r2SCAN+rVV10 with HSE06 band edges gives ScAl$_3$N$_4$(010) [wurtzite (11-20)] contacted by MoP(0001) (remark: this method failed a lab check: a barrier's change between two metals on one substrate) an electron barrier of 2.23 eV and a hole barrier of 2.81 eV. r2SCAN+rVV10 with HSE06 band edges predicts that AlInN$_2$(100) [wurtzite (11-20)] contacted by Rh(110) (remark: this method failed a lab check: a barrier's change between two metals on one substrate) has an electron barrier of 0.862 eV and a hole barrier of 1.65 eV. r2SCAN+rVV10 with HSE06 band edges predicts that BaMg$_2$P$_2$(0001) contacted by Au(111) (remark: this method failed a lab check: a barrier's change between two metals on one substrate) has an electron barrier of 0.758 eV and a hole barrier of 0.998 eV. r2SCAN+rVV10 with HSE06 band edges predicts that cubic HfO$_2$(110) contacted by Cu$_2$SnTe$_3$(010), fit 2 (remark: this method failed a lab check: a barrier's change between two metals on one substrate) has an electron barrier of 3.34 eV and a hole barrier of 2.09 eV. r2SCAN with hybrid band edges predicts that the interface between amorphous Y$_{0.6}$P$_{0.4}$O$_{1.9}$ and 4H-SiC (remark: a learned potential made the glass; this method failed a lab check: barrier for electrons) has an electron barrier of 1.76 eV. r2SCAN+rVV10 with HSE06 band edges predicts that CsCl(110) contacted by Sc$_3$InN(100) (remark: this method failed a lab check: a barrier's change between two metals on one substrate) has an electron barrier of 1.35 eV and a hole barrier of 5.24 eV. r2SCAN+rVV10 with HSE06 band edges predicts that Al$_2$TiO$_5$(010) contacted by Pt$_2$Si(112), fit 3 (remark: this method failed a lab check: a barrier's change between two metals on one substrate) has an electron barrier of 0.563 eV and a hole barrier of 4.16 eV. r2SCAN+rVV10 with HSE06 band edges gives Fm-3m Ag(111) on Fm-3m CaO(100) (remark: this method failed a lab check: a barrier's change between two metals on one substrate) an electron barrier of 3.06 eV and a hole barrier of 2.25 eV. r2SCAN+rVV10 with HSE06 band edges gives AlGa$_3$N$_4$(010) [wurtzite (11-20)] contacted by Al(110) (remark: this method failed a lab check: a barrier's change between two metals on one substrate) an electron barrier of 1.25 eV and a hole barrier of 2.49 eV. r2SCAN+rVV10 with HSE06 band edges predicts that SrHCl(001) contacted by Zr(0001) (remark: this method failed a lab check: a barrier's change between two metals on one substrate) has an electron barrier of 1.30 eV and a hole barrier of 3.74 eV. r2SCAN+rVV10 with HSE06 band edges predicts that CaGeN$_2$(110) contacted by Sb(0001) (remark: this method failed a lab check: a barrier's change between two metals on one substrate) has an electron barrier of 2.09 eV and a hole barrier of 1.92 eV. r2SCAN+rVV10 with HSE06 band edges predicts that Fm-3m Ir(111) on P-3m1 SrZn2P2(0001) (remark: this method failed a lab check: a barrier's change between two metals on one substrate) has an electron barrier of 0.560 eV and a hole barrier of 0.885 eV. r2SCAN+rVV10 with HSE06 band edges gives Ca$_3$VN$_3$(010) contacted by HfH$_2$(101) (remark: this method failed a lab check: a barrier's change between two metals on one substrate) an electron barrier of 0.383 eV and a hole barrier of 1.52 eV. r2SCAN with HSE06 band edges predicts that Cu on top of InAlP$_2$(001) (remark: this method failed a lab check: a barrier's change between two contacts on one III–V crystal; this method failed a lab check: a barrier's change between two nitrides or other such compounds on Si or Ge) has an electron barrier of 1.10 eV and a hole barrier of 1.13 eV. r2SCAN+rVV10 with HSE06 band edges predicts that Fm-3m Rh(100) on P213 FeSi(100) (remark: this method failed a lab check: a barrier's change between two metals on one substrate) has an electron barrier of 0.793 eV and a hole barrier of 0.663 eV. r2SCAN+rVV10 with HSE06 band edges gives Fm-3m Au(100) on C2/m Y2Si2O7(110) (remark: this method failed a lab check: a barrier's change between two metals on one substrate) an electron barrier of 3.20 eV and a hole barrier of 3.42 eV. r2SCAN+rVV10 with HSE06 band edges gives Im-3m Mo(110) on P42/mnm CoF2(110), fit 4 (remark: this method failed a lab check: a barrier's change between two metals on one substrate) an electron barrier of 2.75 eV and a hole barrier of 2.22 eV. r2SCAN+rVV10 with HSE06 band edges gives BaMg$_2$As$_2$(0001) contacted by Zn(0001) (remark: this method failed a lab check: a barrier's change between two metals on one substrate) an electron barrier of 0.495 eV and a hole barrier of 1.08 eV. r2SCAN with HSE06 band edges gives Zn on top of CdZnTe$_2$(110) (remark: this method failed a lab check: a barrier's change between two contacts on one III–V crystal; this method failed a lab check: a barrier's change between two nitrides or other such compounds on Si or Ge) an electron barrier of 0.680 eV and a hole barrier of 0.797 eV. r2SCAN+rVV10 with HSE06 band edges gives P63/mmc Hf(0001) on R-3m KLaS2(10-14), fit 4 (remark: this method failed a lab check: a barrier's change between two metals on one substrate) an electron barrier of 0.304 eV and a hole barrier of 3.14 eV. r2SCAN+rVV10 with HSE06 band edges predicts that AgGaS$_2$(110) contacted by CoSi$_2$(111) (remark: this method failed a lab check: a barrier's change between two metals on one substrate) has an electron barrier of 0.428 eV and a hole barrier of 1.84 eV. r2SCAN+rVV10 with HSE06 band edges predicts that P63/mmc Mg(0001) on R-3m NaScO2(0001) (remark: this method failed a lab check: a barrier's change between two metals on one substrate) has an electron barrier of 4.99 eV and a hole barrier of 0.796 eV. r2SCAN with HSE06 band edges gives Cu on top of BAs(001) (remark: this method failed a lab check: a barrier's change between two contacts on one III–V crystal; this method failed a lab check: a barrier's change between two nitrides or other such compounds on Si or Ge) an electron barrier of 1.43 eV and a hole barrier of 0.332 eV. r2SCAN+rVV10 with HSE06 band edges gives Ba$_2$In$_2$O$_5$(100) contacted by NdHg(100) (remark: this method failed a lab check: a barrier's change between two metals on one substrate; 4f levels left out) an electron barrier of -0.239 eV and a hole barrier of 2.42 eV. r2SCAN+rVV10 with HSE06 band edges predicts that cubic GaN(110) contacted by TaO$_2$(100) (remark: this method failed a lab check: a barrier's change between two metals on one substrate) has an electron barrier of 0.372 eV and a hole barrier of 2.63 eV. r2SCAN+rVV10 with HSE06 band edges predicts that SiS$_2$(010) contacted by SrRuO$_3$(010) (remark: this method failed a lab check: a barrier's change between two metals on one substrate) has an electron barrier of 0.484 eV and a hole barrier of 3.39 eV. r2SCAN+rVV10 with HSE06 band edges gives CaZnF$_4$(112) contacted by PtCoO$_2$(0001) (remark: this method failed a lab check: a barrier's change between two metals on one substrate) an electron barrier of 2.33 eV and a hole barrier of 5.49 eV. r2SCAN+rVV10 with HSE06 band edges gives NaYS$_2$(10$\bar{1}$4) contacted by CuAl(001) (remark: this method failed a lab check: a barrier's change between two metals on one substrate) an electron barrier of 0.643 eV and a hole barrier of 2.54 eV. r2SCAN+rVV10 with HSE06 band edges gives KO(111) contacted by Au(100), fit 3 (remark: this method failed a lab check: a barrier's change between two metals on one substrate) an electron barrier of 3.31 eV and a hole barrier of 0.926 eV. r2SCAN with HSE06 band edges gives CoSi on top of ZnSe(001) (remark: this method failed a lab check: a barrier's change between two contacts on one III–V crystal; this method failed a lab check: a barrier's change between two nitrides or other such compounds on Si or Ge) an electron barrier of 1.37 eV and a hole barrier of 0.924 eV. r2SCAN+rVV10 with HSE06 band edges predicts that Fm-3m Ag(100) on P63/m Ba4Ta2O9(0001) (remark: this method failed a lab check: a barrier's change between two metals on one substrate) has an electron barrier of 4.65 eV and a hole barrier of 0.947 eV. r2SCAN+rVV10 with HSE06 band edges gives BaAgP(11$\bar{2}$0) contacted by NbAs(103) (remark: this method failed a lab check: a barrier's change between two metals on one substrate) an electron barrier of 0.238 eV and a hole barrier of 0.497 eV.